Simulation summary

| Crystal | Case | Functional | Remark | E_removal (easiest site found, any ligands from the surface) [eV] |
|---|---|---|---|---|
| initially bare Si0.5Ge0.5(100), with buckled dimers (p(2×2)), after adsorbing 3.3 Cl per nm² | removal of one surface atom as GeCl4(g), 1.23 nm² cell | rev-vdW-DF2//r2SCAN+rVV10 | not checked against measurements; an upper bound; one random arrangement of the alloy | 6.18 |
| H-passivated 4H-SiC(0001), one H per surface Si, after H→Br exchange of 12.2 atoms per nm² | removal of one surface atom as CBr4(g), 0.98 nm² cell | r2SCAN+rVV10 | not checked against measurements; a rebuilt layer, which a real surface needn't reach; an upper bound; on the hexagonally stacked one of this polytype's two terraces | 5.33 |
| Ge(111) with a full Cl monolayer, one per outermost Ge, plus 14.4 adsorbed O per nm² | removal of one surface atom as GeO(g), 1.25 nm² cell | rev-vdW-DF2//r2SCAN+rVV10 | not checked against measurements; a rebuilt layer, which a real surface needn't reach; an upper bound | 3.89 |
| initially bare Pd(100), after adsorbing 3.3 Cl per nm² | removal of one surface atom as Pd(g), 1.21 nm² cell | r2SCAN+rVV10 | not checked against measurements; an upper bound; its electronic state is in doubt; r2SCAN+rVV10's magnetism here may be an artefact | 4.96 |